When Sn-site Bi (site 1 of 2) in TiSn3S8 [C2/m, monoclinic] (1 in 6) is calculated with HSE06 hybrid DFT, the theoretical energy gap between occupied and unoccupied states is 0.000 eV.

We ran DFT (PBEsol) on a neutral P vacancy (site 2 of 6) in In4GaAlP6 [P3m1, trigonal] (48-atom cell) (remark: doubtful: the moment doesn't fit the electron count, so bands are partly filled on this k-mesh) and found that its theoretical energy gap between occupied and unoccupied states is 0.000 eV.

We ran PBE0 on Ge-site B in melilite-type Ba2MgGe2O7 (1 in 4) and found that its theoretical energy gap between occupied and unoccupied states is 3.098 eV, its net spin magnetic moment per cell is 1 μB and its largest on-site spin moment is 0.604 μB.

We ran DFT (PBEsol) on a neutral Pd vacancy (site 2 of 2) in Ba5Pd2Sn [Fmmm, orthorhombic] (32-atom cell) (remark: doubtful: the moment doesn't fit the electron count, so bands are partly filled on this k-mesh) and found that its theoretical energy gap between occupied and unoccupied states is 0.000 eV.

When Cd-site Nb in CdAs2 [I4122, tetragonal] (1 in 8) is calculated with DFT (PBEsol), the theoretical energy gap between occupied and unoccupied states is 0.000 eV.

We ran r²SCAN+D4 on Te-site Se (site 2 of 4) in CdHg2Te3 [Pmm2, orthorhombic] (1 in 12) and found that its theoretical energy gap between occupied and unoccupied states is 0.000 eV.

We ran HSE06 hybrid DFT on Hf-site Y in cubic Hf3N4 [I-43d, cubic] (1 in 12) and found that its theoretical energy gap between occupied and unoccupied states is 0.000 eV.

We ran DD-r²SCANH on a neutral K vacancy (site 2 of 2) in K3Nb2BiO9 [P-3m1, trigonal] (30-atom cell) and found that its theoretical energy gap between occupied and unoccupied states is 0.000 eV, its net spin magnetic moment per cell is 1 μB and its largest on-site spin moment is 0.161 μB.

We ran r2SCAN meta-GGA on Bi-site Se in CsNaTlBi [R3m, rhombohedral] (1 in 8) and found that its theoretical energy gap between occupied and unoccupied states is 0.188 eV.

When Y-site Re in fergusonite YNbO4 (1 in 8) is calculated with DD-RSH-CAM, the theoretical energy gap between occupied and unoccupied states is 2.576 eV, the net spin magnetic moment per cell is 2 μB and the largest on-site spin moment is 1.288 μB.

When Cd-site Li in Cd2GeAs4 [Pnma, orthorhombic] (1 in 8) is calculated with r2SCAN meta-GGA (remark: doubtful), the theoretical energy gap between occupied and unoccupied states is 0.000 eV.

When Pb substituting for In (site 1 of 2) in ZnIn2MnO6 [R3] (1 in 8) is calculated with GW (G0W0@HSE06), the theoretical energy gap between occupied and unoccupied states is 1.730 eV.